DFT results

| formula | theory | remark | result |
|---|---|---|---|
| beryllium-doped GaP containing 24 mol% GaAs, with a dopant concentration of 10^17.25 cm⁻³, after growth in 10^−1 bar of hydrogen at 800 °C and anion share 0.4 followed by annealing at 550 °C | VASP (PBEsol with hybrid band edges) | - | log10 of the holes per cm³ 17.22; acceptor level 0.0347 eV; supersaturation -0.896 eV |
| As-doped ZnTe (10^17.5 cm⁻³) grown at 320 °C with an anion share of 0.3 | VASP (PBEsol with hybrid band edges) | - | log10 of the holes per cm³ 17.41; log10 of the compensating charge per cm³ 13.01; log10 of the solubility per cm³ 16.95; supersaturation 0.127 eV |
| GaP, doped with 10^17 cm⁻³ Be, grown at 850 °C with anion share 0.3 | VASP (PBEsol with hybrid band edges) | - | log10 of the holes per cm³ 16.98; log10 of the compensating charge per cm³ 12.05; log10 of the solubility per cm³ 20.02; supersaturation -1.01 eV |
| 4H-SiC crystal grown at 1800 °C (anion share 1) with Al incorporated at 10^18.9 cm⁻³ | VASP (PBEsol) | - | log10 of the holes per cm³ 18.16; log10 of the solubility per cm³ 20.32; supersaturation -1.02 eV |
| Si:Ga (N_Ga = 10^19.5 cm⁻³, T_growth = 700 °C) | Our DFT code (r²SCAN) | - | log10 of the holes per cm³ 19.50; acceptor level 0.0398 eV; supersaturation -0.0650 eV |
| GaAs grown at 1000 °C and anion share 0.6 with Zn and S doping concentrations of 10^20.52 and 10^17.3 cm⁻³ | VASP (PBEsol) | - | log10 of the holes per cm³ 20.52; log10 of the compensating charge per cm³ 17.01; log10 of the solubility per cm³ 20.89; supersaturation -0.270 eV |
| Na-doped SnS (10^18.4 cm⁻³) grown at 700 °C with an anion share of 1 | VASP (PBEsol with hybrid band edges) | - | log10 of the holes per cm³ 19.88; log10 of the compensating charge per cm³ 14.65; supersaturation -0.618 eV |
| Ge, doped with 10^19.8 cm⁻³ Ga, grown at 900 °C | VASP (PBEsol with hybrid band edges) | - | log10 of the holes per cm³ 19.80; log10 of the compensating charge per cm³ 12.52; log10 of the solubility per cm³ 20.67 |
| 4H-SiC co-doped with Sc (10^19.5 cm⁻³) and Sn (10^19.5 cm⁻³) and grown at 2175 °C with an anion share of 1 | VASP (PBEsol) | - | log10 of the holes per cm³ 17.66; acceptor level 0.286 eV; log10 of the solubility per cm³ 12.95; supersaturation 1.13 eV |
| Na-doped SnO (10^19.6 cm⁻³) grown at 700 °C with an anion share of 1 | Our DFT code (r²SCAN) | - | log10 of the holes per cm³ 19.62; log10 of the compensating charge per cm³ 14.07; supersaturation -0.176 eV |
| WSe2 doped to 10^20.5 cm⁻³ with niobium, grown at 1100 °C in 10^0 bar of hydrogen with the anion chemical potential a fraction 0.75 of the way from the anion-poor to the anion-rich limit, and subsequently annealed at 800 °C | VASP (PBEsol with hybrid band edges) | - | log10 of the holes per cm³ 20.50; acceptor level 0.139 eV; log10 of the solubility per cm³ 20.91; supersaturation -0.235 eV |
| c-BN with 10^18.82 cm⁻³ of Be incorporated during growth (1100 °C, anion share 0.3, 10^−1 bar hydrogen) and a subsequent anneal at 700 °C | Our DFT code (r²SCAN) | hydrogen from H2 or its compound with the anion, whichever gives it the lower chemical potential | log10 of the holes per cm³ 18.13; log10 of the compensating charge per cm³ 14.89; supersaturation 0.803 eV |